| formula | case | method | Q_N (Bader, single atom at r = 3.4 Å from the defect centre) [e] | Q_N (Bader, single atom at r = 4.3 Å from the defect centre) [e] |
|---|---|---|---|---|
| β-silicon nitride | C_{Si}, q = 0 | r2SCAN meta-GGA | -2.31 | -2.30 |